Relaxed structures from a DFT study of P on C's site at the C core of the basal 90° Shockley partial in SiC (P63mc)

They can include metastable forms and reference structures, such as a clean host or a free molecule. Learned potentials proposed many of the starting structures, and made any amorphous part.

The defect in the dipole's cell (C447PSi448, charge -1), relaxed in r2SCAN:
896
Lattice="19.5527 -20.1928 -1.5565 17.7566 20.1928 1.5522 0 0 12.3107" pbc="T T T"
C 8.893 -5.508 -0.065
C 17.576 -17.967 -0.013
Si 19.367 -17.344 -0.007
C 19.458 -15.45 -0.01
Si 15.944 -14.799 -0.01
Si 21.248 -14.823 -0.011
C 15.976 -12.907 -0.011
C 21.292 -12.919 -0.012
Si 14.212 -12.279 -0.011
Si 19.52 -12.289 -0.011
Si 24.859 -12.306 -0.019
C 14.208 -10.405 -0.012
C 19.524 -10.395 -0.011
C 24.868 -10.393 -0.014
Si 12.434 -9.796 -0.015
Si 17.747 -9.768 -0.011
Si 23.086 -9.754 -0.012
Si 28.432 -9.755 -0.016
C 12.415 -7.922 -0.021
C 17.722 -7.874 -0.011
C 23.076 -7.842 -0.01
C 28.44 -7.827 -0.009
Si 8.885 -7.359 -0.036
Si 14.176 -7.288 -0.013
Si 19.492 -7.242 -0.009
Si 24.857 -7.195 -0.009
Si 30.232 -7.202 -0.017
C 14.136 -5.41 -0.011
C 19.439 -5.351 -0.008
C 24.829 -5.283 -0.003
C 30.258 -5.286 -0.021
Si 10.649 -4.89 -0.021
Si 5.398 -4.821 -0.026
Si 15.882 -4.752 -0.008
Si 21.204 -4.706 -0.009
Si 32.078 -4.688 -0.011
Si 26.618 -4.616 0.031
C 10.658 -3.054 -0.015
C 5.473 -2.936 -0.028
C 15.786 -2.862 -0.002
C 21.09 -2.811 -0.012
C 32.159 -2.784 -0.016
Si 14.007 -2.26 -0.002
Si 3.769 -2.238 0.004
Si 19.271 -2.198 -0.007
Si 24.643 -2.115 0.012
Si 30.372 -2.107 -0.028
C 13.822 -0.372 0.016
C 19.058 -0.313 -0.004
C 36.002 -0.307 -0.005
Si 12.052 0.223 0.039
C 26.564 -2.682 0.091
C 4.008 -0.345 0.053
Si 5.846 0.265 0.076
Si 27.168 0.537 0.371
Si 9.572 0.331 0.969
Si 8.022 -4.894 1.448
C 8.058 -3.033 1.358
Si 25.078 0.534 1.403
C 8.98 2.142 1.388
C 20.227 -17.982 1.534
Si 22.032 -17.362 1.539
C 22.123 -15.465 1.53
C 16.809 -15.433 1.528
Si 18.589 -14.812 1.528
Si 23.923 -14.846 1.522
C 13.33 -12.885 1.528
C 18.63 -12.913 1.527
C 23.962 -12.934 1.522
Si 16.864 -12.285 1.527
Si 22.186 -12.294 1.526
C 11.552 -10.413 1.526
C 16.864 -10.4 1.527
C 22.194 -10.391 1.527
C 27.541 -10.401 1.523
Si 9.775 -9.812 1.524
Si 15.089 -9.78 1.527
Si 20.412 -9.762 1.528
Si 25.761 -9.75 1.525
C 9.767 -7.946 1.512
C 15.065 -7.896 1.526
C 20.392 -7.861 1.529
C 25.761 -7.827 1.529
Si 11.535 -7.335 1.522
Si 16.828 -7.259 1.529
Si 22.168 -7.225 1.529
Si 27.547 -7.184 1.534
C 6.25 -5.46 1.516
C 11.517 -5.474 1.523
C 16.776 -5.374 1.531
C 22.12 -5.329 1.531
C 27.555 -5.265 1.547
Si 13.252 -4.792 1.527
Si 18.531 -4.727 1.531
Si 23.893 -4.674 1.533
Si 29.382 -4.654 1.533
C 2.881 -2.874 1.542
C 13.179 -2.901 1.536
C 18.418 -2.834 1.533
C 23.777 -2.78 1.535
C 29.452 -2.758 1.533
Si 6.332 -2.387 1.517
Si 11.411 -2.317 1.515
Si 16.618 -2.218 1.54
Si 21.941 -2.174 1.532
Si 33.113 -2.173 1.528
C 21.692 -0.292 1.53
C 33.356 -0.283 1.501
Si 19.894 0.328 1.539
Si 35.156 0.337 1.524
Si 29.925 0.395 1.525
C 14.375 2.179 1.548
C 19.722 2.221 1.541
Si 5.171 2.807 1.542
Si 10.76 2.793 1.516
Si 16.15 2.823 1.543
Si 21.466 2.864 1.539
Si 31.86 2.892 1.544
C 5.251 4.704 1.538
C 10.695 4.683 1.529
C 16.067 4.714 1.541
C 21.395 4.75 1.544
C 31.924 4.779 1.544
Si 7.055 5.315 1.511
Si 12.475 5.33 1.538
Si 17.837 5.355 1.542
Si 28.428 5.455 1.548
C 7.086 7.237 1.527
C 12.451 7.236 1.54
C 17.799 7.25 1.542
C 23.119 7.282 1.547
C 28.428 7.32 1.543
Si 10.659 7.862 1.537
Si 16.014 7.871 1.542
Si 21.342 7.886 1.544
Si 26.653 7.912 1.548
C 10.658 9.779 1.541
C 16.006 9.765 1.544
C 21.328 9.764 1.542
C 26.645 9.774 1.539
Si 14.228 10.405 1.543
Si 19.556 10.394 1.543
Si 24.868 10.38 1.54
C 24.867 12.249 1.536
C 14.249 12.31 1.546
C 19.569 12.284 1.544
Si 16.037 12.93 1.546
Si 21.343 12.895 1.542
C 16.092 14.822 1.549
C 21.383 14.776 1.543
Si 17.885 15.448 1.55
Si 27.66 -2.092 1.607
C 11.199 -0.423 1.558
C 1.328 -0.321 1.551
C 16.398 -0.332 1.557
Si 3.125 0.308 1.567
Si 14.58 0.286 1.583
C 3.346 2.194 1.552
C 30.082 2.288 1.559
C 24.909 2.387 1.551
Si 26.662 2.99 1.602
C 26.666 4.846 1.574
Si 23.147 5.402 1.551
C 17.997 17.342 1.555
Si 16.249 17.994 1.552
C 6.553 -0.519 1.695
C 28.154 -0.238 1.737
P 8.225 -0.457 2.415
Si 8.883 -7.348 3.046
C 8.88 -5.481 3.022
Si 8.84 -2.536 2.953
Si 24.684 -2.118 3.044
C 24.409 -0.236 3.001
C 30.817 -0.249 3.015
Si 22.554 0.36 3.048
Si 7.933 2.738 2.974
C 7.959 4.653 3.028
C 17.572 -17.966 3.067
Si 19.365 -17.341 3.069
C 19.455 -15.448 3.068
Si 15.955 -14.785 3.067
Si 21.245 -14.824 3.068
C 15.982 -12.899 3.067
C 21.291 -12.919 3.064
Si 14.214 -12.281 3.068
Si 19.519 -12.29 3.066
Si 24.86 -12.306 3.058
C 14.21 -10.407 3.067
C 19.524 -10.396 3.067
C 24.869 -10.393 3.064
Si 12.436 -9.8 3.065
Si 17.746 -9.769 3.067
Si 23.086 -9.754 3.066
Si 28.432 -9.754 3.064
C 12.42 -7.931 3.06
C 17.721 -7.876 3.068
C 23.076 -7.842 3.068
C 28.44 -7.826 3.074
Si 14.177 -7.288 3.063
Si 19.491 -7.243 3.068
Si 24.858 -7.197 3.068
Si 30.232 -7.202 3.075
C 14.136 -5.41 3.064
C 19.437 -5.353 3.07
C 24.832 -5.286 3.069
C 30.26 -5.287 3.084
Si 10.639 -4.863 3.05
Si 5.402 -4.827 3.07
Si 15.879 -4.748 3.07
Si 21.202 -4.708 3.07
Si 32.084 -4.696 3.075
Si 26.621 -4.618 3.075
C 10.611 -2.972 3.055
C 5.487 -2.945 3.08
C 15.776 -2.855 3.076
C 21.083 -2.815 3.07
C 32.179 -2.803 3.079
C 26.572 -2.686 3.078
Si 3.768 -2.249 3.086
Si 13.986 -2.248 3.083
Si 19.268 -2.199 3.073
Si 30.41 -2.111 3.07
C 3.932 -0.354 3.122
C 13.699 -0.366 3.136
C 19.047 -0.315 3.072
C 35.991 -0.305 3.076
Si 0.491 0.323 3.095
Si 17.249 0.311 3.085
Si 32.561 0.361 3.052
C 6.057 2.134 3.07
C 11.648 2.129 3.086
C 17.066 2.205 3.08
C 22.352 2.247 3.08
C 32.709 2.254 3.077
C 27.525 2.377 3.148
Si 13.447 2.788 3.09
Si 18.822 2.844 3.077
Si 24.069 2.929 3.101
Si 34.487 2.87 3.077
Si 29.277 2.997 3.093
C 13.377 4.687 3.079
C 18.74 4.731 3.08
C 24.03 4.801 3.1
C 29.302 4.85 3.083
Si 9.761 5.292 3.068
Si 15.157 5.338 3.081
Si 20.5 5.373 3.082
Si 25.784 5.442 3.107
Si 31.075 5.433 3.082
C 9.766 7.218 3.075
C 15.125 7.241 3.081
C 20.463 7.262 3.082
C 25.771 7.31 3.091
Si 7.983 7.871 3.069
Si 13.337 7.867 3.081
Si 18.683 7.877 3.081
Si 23.995 7.901 3.086
Si 29.315 7.915 3.082
C 13.332 9.772 3.083
C 18.671 9.764 3.082
C 23.984 9.768 3.08
Si 11.552 10.424 3.081
Si 16.897 10.399 3.082
Si 22.21 10.387 3.081
C 11.567 12.347 3.085
C 16.916 12.296 3.084
C 22.215 12.267 3.081
Si 18.696 12.917 3.084
Si 23.987 12.862 3.074
Si 13.364 12.953 3.084
C 18.749 14.805 3.087
C 13.409 14.852 3.085
Si 20.532 15.425 3.085
Si 15.218 15.467 3.088
C 15.323 17.363 3.089
Si 18.9 17.979 3.095
Si 11.82 0.229 3.175
Si 5.692 0.264 3.168
Si 27.875 0.564 3.443
C 8.049 -3.041 4.533
Si 8.31 0.337 4.504
Si 29.968 0.539 4.472
C 8.787 2.15 4.543
C 20.225 -17.979 4.609
Si 22.032 -17.354 4.612
C 22.121 -15.46 4.605
C 16.807 -15.436 4.606
Si 18.589 -14.811 4.607
Si 23.92 -14.847 4.6
C 13.327 -12.892 4.607
C 18.63 -12.913 4.606
C 23.962 -12.933 4.597
Si 16.864 -12.284 4.607
Si 22.185 -12.294 4.602
C 11.552 -10.413 4.604
C 16.863 -10.399 4.607
C 22.194 -10.391 4.604
C 27.54 -10.401 4.6
Si 9.776 -9.814 4.599
Si 15.089 -9.778 4.605
Si 20.412 -9.761 4.605
Si 25.761 -9.748 4.603
C 9.767 -7.949 4.586
C 15.064 -7.894 4.604
C 20.394 -7.859 4.606
C 25.76 -7.825 4.607
Si 11.533 -7.333 4.593
Si 16.827 -7.259 4.606
Si 22.171 -7.221 4.607
Si 27.542 -7.175 4.613
C 6.251 -5.473 4.601
C 11.514 -5.469 4.588
C 16.774 -5.373 4.608
C 22.126 -5.324 4.608
C 27.533 -5.241 4.625
Si 8.015 -4.899 4.575
Si 13.255 -4.801 4.604
Si 18.53 -4.727 4.609
Si 23.904 -4.667 4.606
Si 29.337 -4.602 4.609
C 2.881 -2.87 4.625
C 13.188 -2.92 4.613
C 18.415 -2.835 4.611
C 23.811 -2.765 4.598
C 29.335 -2.63 4.605
Si 11.424 -2.366 4.632
Si 6.37 -2.306 4.617
Si 16.617 -2.217 4.615
Si 21.953 -2.172 4.602
Si 33.123 -2.174 4.609
C 1.34 -0.32 4.646
C 16.406 -0.332 4.621
C 21.693 -0.292 4.579
C 33.355 -0.284 4.607
Si 14.596 0.288 4.636
Si 19.893 0.328 4.6
Si 35.153 0.338 4.619
Si 25.118 0.387 4.6
C 3.359 2.19 4.637
C 14.391 2.182 4.621
C 19.717 2.221 4.615
C 24.956 2.286 4.632
C 30.14 2.39 4.621
Si 10.685 2.713 4.606
Si 5.188 2.791 4.637
Si 16.157 2.826 4.619
Si 21.46 2.865 4.616
Si 31.892 2.934 4.618
C 10.66 4.638 4.613
C 5.259 4.694 4.617
C 16.071 4.716 4.619
C 21.393 4.751 4.62
C 26.663 4.833 4.649
C 31.943 4.807 4.619
Si 7.065 5.308 4.59
Si 12.454 5.306 4.617
Si 17.839 5.357 4.619
Si 23.14 5.415 4.627
Si 28.429 5.444 4.632
C 7.088 7.232 4.604
C 12.442 7.223 4.617
C 17.801 7.252 4.62
C 23.115 7.29 4.624
C 28.428 7.314 4.624
Si 10.657 7.863 4.614
Si 16.015 7.872 4.62
Si 21.339 7.888 4.622
Si 26.654 7.911 4.627
C 10.659 9.78 4.619
C 16.006 9.766 4.621
C 21.326 9.765 4.62
C 26.645 9.772 4.617
Si 14.228 10.408 4.621
Si 19.555 10.395 4.621
Si 24.869 10.38 4.618
C 14.249 12.313 4.623
C 19.568 12.284 4.623
C 24.867 12.252 4.613
Si 16.037 12.931 4.624
Si 21.342 12.894 4.621
C 16.092 14.823 4.626
C 21.384 14.775 4.623
Si 17.886 15.45 4.627
C 17.996 17.346 4.634
Si 16.246 17.995 4.631
Si 27.38 -2.063 4.673
C 6.571 -0.401 4.694
Si 3.149 0.305 4.675
Si 26.668 2.972 4.675
C 11.016 -0.535 4.833
C 26.892 -0.232 4.799
C 9.487 -0.555 5.555
Si 8.974 -2.389 5.992
C 17.575 -17.967 6.142
Si 19.366 -17.342 6.148
C 19.458 -15.448 6.145
Si 15.944 -14.799 6.145
Si 21.247 -14.822 6.144
C 15.976 -12.907 6.144
C 21.291 -12.918 6.143
Si 14.212 -12.279 6.144
Si 19.519 -12.289 6.144
Si 24.858 -12.303 6.136
C 14.208 -10.405 6.143
C 19.524 -10.395 6.144
C 24.867 -10.391 6.141
Si 12.434 -9.796 6.143
Si 17.747 -9.768 6.144
Si 23.085 -9.753 6.143
Si 28.432 -9.754 6.14
C 12.415 -7.922 6.139
C 17.722 -7.874 6.144
C 23.076 -7.841 6.146
C 28.44 -7.826 6.146
Si 8.886 -7.364 6.126
Si 14.175 -7.287 6.143
Si 19.492 -7.242 6.146
Si 24.857 -7.195 6.146
Si 30.232 -7.202 6.139
C 8.893 -5.516 6.103
C 14.134 -5.409 6.147
C 19.439 -5.351 6.147
C 30.258 -5.286 6.134
Si 10.647 -4.893 6.139
Si 5.402 -4.817 6.138
Si 15.879 -4.75 6.148
Si 21.204 -4.705 6.145
Si 32.078 -4.688 6.144
C 10.654 -3.058 6.149
C 5.483 -2.929 6.14
C 21.089 -2.81 6.143
C 32.159 -2.784 6.139
Si 19.27 -2.198 6.148
Si 30.372 -2.107 6.127
C 19.057 -0.312 6.15
C 24.232 -0.26 6.103
C 30.638 -0.216 6.079
Si 22.489 0.351 6.128
Si 32.494 0.372 6.125
C 11.681 2.128 6.143
Si 7.934 2.765 6.126
C 7.956 4.673 6.137
Si 9.761 5.3 6.147
Si 7.982 7.872 6.147
C 24.829 -5.283 6.152
Si 26.618 -4.616 6.186
C 15.779 -2.859 6.154
C 26.564 -2.682 6.246
Si 13.997 -2.252 6.158
Si 3.778 -2.237 6.169
Si 24.644 -2.115 6.167
C 13.785 -0.365 6.178
C 4.035 -0.347 6.229
C 36.001 -0.307 6.152
Si 11.99 0.235 6.222
Si 0.485 0.325 6.171
Si 17.244 0.311 6.162
C 6.09 2.148 6.189
C 17.064 2.204 6.16
C 22.343 2.247 6.151
C 32.696 2.255 6.156
C 27.514 2.354 6.227
Si 13.461 2.801 6.151
Si 18.822 2.841 6.157
Si 24.064 2.933 6.154
Si 29.269 2.945 6.176
Si 34.48 2.865 6.159
C 13.383 4.694 6.155
C 18.74 4.729 6.158
C 24.028 4.803 6.159
C 29.295 4.819 6.169
Si 15.16 5.341 6.156
Si 20.5 5.372 6.16
Si 25.784 5.44 6.181
Si 31.067 5.421 6.16
C 9.766 7.223 6.152
C 15.127 7.242 6.158
C 20.464 7.261 6.161
C 25.771 7.308 6.168
Si 13.337 7.864 6.156
Si 18.683 7.877 6.16
Si 23.995 7.9 6.163
Si 29.315 7.916 6.16
C 13.334 9.769 6.158
C 18.671 9.764 6.16
C 23.984 9.768 6.158
Si 11.554 10.419 6.159
Si 16.896 10.399 6.16
Si 22.209 10.386 6.159
C 11.572 12.336 6.163
C 16.916 12.297 6.162
C 22.214 12.265 6.159
Si 18.696 12.917 6.162
Si 23.987 12.855 6.155
Si 13.366 12.951 6.164
C 13.414 14.848 6.168
C 18.749 14.806 6.165
Si 20.531 15.427 6.166
Si 15.22 15.465 6.167
C 15.329 17.362 6.17
Si 18.901 17.98 6.178
Si 5.903 0.255 6.292
Si 27.168 0.537 6.526
Si 9.416 0.221 7.386
C 8.067 -3.03 7.527
Si 8.027 -4.881 7.619
Si 25.078 0.534 7.559
C 8.963 2.108 7.579
C 20.224 -17.981 7.688
Si 22.029 -17.359 7.693
C 22.12 -15.462 7.685
C 16.809 -15.433 7.683
Si 18.589 -14.811 7.683
Si 23.92 -14.843 7.677
C 13.33 -12.885 7.684
C 18.63 -12.913 7.682
C 23.96 -12.931 7.677
Si 16.864 -12.285 7.682
Si 22.184 -12.293 7.681
C 11.552 -10.414 7.683
C 16.864 -10.4 7.682
C 22.193 -10.39 7.682
C 27.541 -10.4 7.678
Si 9.776 -9.813 7.681
Si 15.089 -9.78 7.682
Si 20.412 -9.762 7.683
Si 25.761 -9.749 7.68
C 9.768 -7.948 7.67
C 15.066 -7.896 7.681
C 20.392 -7.861 7.684
C 25.761 -7.827 7.685
Si 11.533 -7.33 7.682
Si 16.828 -7.259 7.683
Si 22.168 -7.224 7.684
Si 27.547 -7.184 7.69
C 6.255 -5.46 7.673
C 11.512 -5.467 7.685
C 16.776 -5.373 7.686
C 22.12 -5.329 7.686
C 27.555 -5.265 7.702
Si 13.248 -4.789 7.685
Si 18.531 -4.727 7.686
Si 23.893 -4.674 7.688
Si 29.382 -4.654 7.688
C 2.881 -2.875 7.698
C 13.175 -2.899 7.695
C 18.419 -2.834 7.687
C 23.778 -2.78 7.69
C 29.452 -2.758 7.689
Si 6.365 -2.357 7.685
Si 11.405 -2.31 7.684
Si 16.618 -2.216 7.693
Si 21.941 -2.174 7.687
Si 33.112 -2.173 7.683
C 11.166 -0.421 7.75
C 1.333 -0.32 7.708
C 16.397 -0.331 7.708
C 21.693 -0.292 7.684
C 33.354 -0.283 7.656
Si 3.135 0.308 7.728
Si 14.579 0.287 7.731
Si 19.895 0.328 7.693
Si 35.153 0.337 7.679
Si 29.925 0.395 7.68
C 3.345 2.196 7.709
C 14.379 2.181 7.702
C 19.722 2.221 7.695
C 30.082 2.288 7.714
C 24.909 2.387 7.706
Si 5.17 2.807 7.701
Si 10.747 2.769 7.675
Si 16.151 2.824 7.698
Si 21.467 2.864 7.694
Si 31.859 2.892 7.699
C 5.25 4.707 7.694
C 10.689 4.671 7.686
C 16.068 4.714 7.697
C 21.396 4.75 7.7
C 26.666 4.846 7.729
C 31.924 4.779 7.699
Si 7.052 5.325 7.672
Si 12.47 5.324 7.693
Si 17.837 5.355 7.697
Si 23.147 5.402 7.706
Si 28.429 5.455 7.704
C 7.084 7.244 7.684
C 12.448 7.233 7.695
C 17.8 7.251 7.698
C 23.119 7.282 7.703
C 28.428 7.32 7.698
Si 10.659 7.863 7.693
Si 16.014 7.871 7.698
Si 21.342 7.885 7.7
Si 26.653 7.912 7.704
C 10.658 9.78 7.697
C 16.006 9.765 7.699
C 21.328 9.763 7.698
C 26.645 9.774 7.695
Si 14.228 10.405 7.699
Si 19.556 10.394 7.699
Si 24.868 10.378 7.697
C 24.866 12.246 7.692
C 14.249 12.31 7.702
C 19.57 12.285 7.7
Si 16.037 12.93 7.702
Si 21.344 12.895 7.699
C 16.092 14.822 7.705
C 21.385 14.777 7.7
Si 17.885 15.448 7.706
C 17.997 17.342 7.712
Si 16.249 17.994 7.709
Si 27.66 -2.092 7.763
Si 26.662 2.99 7.757
C 6.733 -0.521 7.912
C 28.154 -0.238 7.893
C 8.263 -0.522 8.622
Si 8.808 -2.352 9.064
Si 7.929 2.741 9.124
C 17.571 -17.966 9.222
Si 19.365 -17.341 9.224
C 19.455 -15.447 9.223
Si 15.955 -14.785 9.223
Si 21.244 -14.824 9.223
C 15.982 -12.899 9.223
C 21.29 -12.919 9.22
Si 14.214 -12.281 9.224
Si 19.519 -12.29 9.222
Si 24.859 -12.305 9.213
C 14.21 -10.407 9.222
C 19.524 -10.396 9.222
C 24.868 -10.392 9.219
Si 12.436 -9.799 9.22
Si 17.746 -9.769 9.222
Si 23.086 -9.753 9.221
Si 28.433 -9.754 9.22
C 12.421 -7.93 9.215
C 17.722 -7.876 9.222
C 23.076 -7.842 9.223
C 28.44 -7.826 9.229
Si 8.884 -7.344 9.203
Si 14.178 -7.288 9.218
Si 19.491 -7.243 9.223
Si 24.858 -7.197 9.224
Si 30.232 -7.202 9.23
C 8.879 -5.482 9.179
C 14.138 -5.411 9.218
C 19.438 -5.353 9.225
C 24.832 -5.286 9.224
C 30.26 -5.287 9.239
Si 5.404 -4.82 9.221
Si 10.62 -4.834 9.204
Si 15.881 -4.749 9.224
Si 21.202 -4.708 9.225
Si 32.084 -4.696 9.23
Si 26.621 -4.618 9.231
C 5.489 -2.943 9.229
C 10.576 -2.939 9.21
C 15.781 -2.856 9.23
C 21.084 -2.816 9.225
C 32.178 -2.803 9.234
C 26.572 -2.686 9.234
Si 3.775 -2.247 9.236
Si 13.994 -2.248 9.236
Si 19.269 -2.199 9.227
Si 24.684 -2.118 9.199
Si 30.41 -2.111 9.226
C 19.05 -0.315 9.225
C 35.989 -0.305 9.23
C 24.409 -0.236 9.156
C 30.816 -0.249 9.171
Si 0.488 0.324 9.246
Si 17.253 0.312 9.235
Si 22.554 0.36 9.203
Si 32.56 0.361 9.208
C 6.059 2.136 9.224
C 11.661 2.123 9.238
C 17.068 2.205 9.235
C 22.352 2.247 9.235
C 32.709 2.254 9.232
Si 13.451 2.788 9.243
Si 18.823 2.844 9.232
Si 34.486 2.87 9.232
Si 29.277 2.997 9.248
C 7.954 4.658 9.184
C 13.377 4.686 9.234
C 18.741 4.731 9.235
C 29.302 4.85 9.238
Si 9.757 5.288 9.221
Si 15.157 5.338 9.236
Si 20.5 5.373 9.237
Si 31.075 5.433 9.238
C 9.764 7.217 9.23
C 15.125 7.241 9.237
C 20.464 7.262 9.238
C 25.771 7.309 9.247
Si 7.982 7.873 9.225
Si 13.335 7.865 9.236
Si 18.683 7.878 9.237
Si 23.995 7.901 9.242
Si 29.315 7.914 9.238
C 13.332 9.771 9.238
C 18.671 9.764 9.237
C 23.984 9.768 9.236
Si 11.552 10.424 9.237
Si 16.897 10.399 9.238
Si 22.211 10.388 9.237
C 11.567 12.347 9.24
C 16.916 12.296 9.24
C 22.216 12.268 9.236
Si 18.696 12.917 9.24
Si 23.989 12.864 9.23
Si 13.363 12.953 9.239
C 18.749 14.804 9.243
C 13.408 14.852 9.241
Si 20.532 15.425 9.241
Si 15.217 15.467 9.243
C 15.322 17.363 9.244
C 3.961 -0.352 9.266
C 13.719 -0.366 9.287
Si 5.749 0.249 9.3
Si 11.853 0.224 9.328
C 27.525 2.377 9.304
Si 24.069 2.929 9.256
C 24.03 4.801 9.256
Si 25.784 5.442 9.263
Si 18.902 17.98 9.251
Si 27.875 0.564 9.599
Si 8.324 0.235 10.422
Si 29.968 0.539 10.628
C 9.768 -7.948 10.74
Si 11.532 -7.327 10.745
C 11.511 -5.46 10.737
Si 8.02 -4.867 10.713
C 8.056 -3.001 10.656
C 21.693 -0.292 10.734
C 8.781 2.097 10.655
Si 10.677 2.698 10.744
Si 7.061 5.31 10.74
C 20.225 -17.98 10.763
Si 22.031 -17.355 10.764
C 22.121 -15.461 10.76
C 16.807 -15.436 10.762
Si 18.59 -14.812 10.763
Si 23.919 -14.847 10.754
C 13.326 -12.892 10.763
C 18.63 -12.913 10.762
C 23.962 -12.934 10.753
Si 16.864 -12.284 10.762
Si 22.185 -12.294 10.758
C 11.552 -10.414 10.759
C 16.864 -10.399 10.762
C 22.194 -10.392 10.76
C 27.54 -10.402 10.755
Si 9.776 -9.813 10.754
Si 15.09 -9.779 10.76
Si 20.413 -9.761 10.761
Si 25.761 -9.749 10.758
C 15.065 -7.894 10.759
C 20.394 -7.86 10.762
C 25.76 -7.825 10.763
Si 16.828 -7.259 10.761
Si 22.171 -7.222 10.762
Si 27.542 -7.175 10.768
C 6.257 -5.464 10.753
C 16.776 -5.374 10.763
C 22.127 -5.324 10.763
C 27.533 -5.241 10.781
Si 13.257 -4.804 10.756
Si 18.531 -4.727 10.764
Si 23.904 -4.667 10.762
Si 29.337 -4.602 10.765
C 2.879 -2.87 10.774
C 13.197 -2.925 10.764
C 18.419 -2.836 10.766
C 23.811 -2.765 10.754
C 29.335 -2.63 10.761
Si 11.436 -2.371 10.769
Si 6.369 -2.297 10.762
Si 16.622 -2.219 10.769
Si 21.953 -2.172 10.757
Si 33.123 -2.174 10.765
Si 27.38 -2.063 10.829
C 6.589 -0.404 10.845
C 1.338 -0.32 10.791
C 16.419 -0.333 10.774
C 33.355 -0.284 10.763
Si 3.147 0.305 10.811
Si 14.617 0.288 10.783
Si 19.893 0.327 10.755
Si 35.152 0.338 10.773
Si 25.117 0.387 10.755
C 3.356 2.192 10.788
C 14.396 2.181 10.775
C 19.717 2.22 10.77
C 24.956 2.286 10.788
C 30.14 2.39 10.777
Si 5.184 2.792 10.781
Si 16.16 2.827 10.774
Si 21.46 2.864 10.772
Si 31.892 2.934 10.774
Si 26.668 2.971 10.831
C 10.656 4.628 10.765
C 5.255 4.696 10.77
C 16.072 4.716 10.773
C 21.393 4.751 10.776
C 26.663 4.833 10.805
C 31.943 4.807 10.775
Si 12.452 5.301 10.771
Si 17.84 5.357 10.774
Si 23.14 5.415 10.782
Si 28.428 5.444 10.787
C 7.086 7.234 10.759
C 12.441 7.22 10.773
C 17.801 7.252 10.775
C 23.115 7.289 10.78
C 28.428 7.313 10.779
Si 10.656 7.862 10.769
Si 16.015 7.872 10.775
Si 21.34 7.889 10.777
Si 26.654 7.91 10.782
C 10.658 9.779 10.774
C 16.006 9.766 10.776
C 21.327 9.766 10.776
C 26.645 9.771 10.772
Si 14.228 10.407 10.776
Si 19.555 10.395 10.777
Si 24.87 10.381 10.773
C 14.249 12.313 10.778
C 19.569 12.284 10.778
C 24.868 12.252 10.768
Si 16.037 12.931 10.779
Si 21.343 12.895 10.776
C 16.091 14.823 10.781
C 21.385 14.775 10.778
Si 17.885 15.45 10.781
C 17.995 17.345 10.787
Si 16.245 17.995 10.785
C 11.075 -0.538 10.954
C 26.891 -0.232 10.954
C 9.547 -0.538 11.57
Si 8.987 -2.373 12.116
C 30.638 -0.216 12.235
Si 7.929 2.747 12.238
C 24.232 -0.26 12.259
Si 0.486 0.325 12.322
Si 17.246 0.31 12.319
Si 22.488 0.351 12.284
Si 32.494 0.371 12.281
C 6.081 2.146 12.335
C 11.679 2.119 12.292
C 17.064 2.204 12.316
C 22.343 2.247 12.306
C 32.697 2.255 12.311
Si 13.465 2.799 12.304
Si 18.822 2.84 12.313
Si 24.064 2.933 12.309
Si 29.269 2.945 12.331
Si 34.481 2.865 12.315
C 7.954 4.662 12.278
C 13.382 4.692 12.31
C 18.74 4.729 12.314
C 24.028 4.803 12.314
C 29.295 4.819 12.324
Si 9.758 5.296 12.296
Si 15.16 5.34 12.311
Si 20.5 5.372 12.315
Si 25.783 5.44 12.337
Si 31.067 5.421 12.316
C 9.765 7.22 12.306
C 15.127 7.242 12.312
C 20.464 7.261 12.316
C 25.77 7.308 12.323
Si 7.982 7.871 12.302
Si 13.337 7.865 12.31
Si 18.683 7.877 12.315
Si 23.995 7.901 12.319
Si 29.315 7.916 12.315
C 13.334 9.769 12.313
C 18.671 9.764 12.315
C 23.984 9.768 12.313
Si 11.554 10.419 12.313
Si 16.896 10.399 12.316
Si 22.211 10.388 12.314
C 11.572 12.335 12.318
C 16.916 12.297 12.317
C 22.217 12.268 12.314
Si 18.695 12.917 12.317
Si 23.991 12.862 12.308
Si 13.366 12.95 12.319
C 13.414 14.848 12.323
C 18.748 14.805 12.319
Si 20.53 15.427 12.317
Si 15.22 15.465 12.322
C 15.329 17.362 12.325
Si 18.9 17.98 12.328
C 27.514 2.354 12.382
